Calculated properties

Task: estimate the rev-vdW-DF2 result for the calcium scandium zirconium oxide CaSc2ZrO6 (R3, #146).
Answer: calculated band gap E_g 4.38 eV

Task: estimate the BEEF-vdW result for the indium gallium aluminum antimonide InGa2Al3Sb6 (P3m1, #156) (at 2 GPa) (remark: doubtful: the gap is so narrow that the bands may be crossed or inverted).
Answer: calculated band gap E_g 0.03 eV

Task: estimate the SOGGA11 result for the Y-Sc-Pt-Pd compound Y2ScPt6Pd3 (C2/m, #12) (-1.5% biaxial strain in the (010) plane).
Answer: calculated band gap E_g 0.00 eV

Q: What does SOGGA give for the barium zinc germanide BaZnGe (Cmcm, #63)?
A: The calculated band gap E_g is 0.00 eV.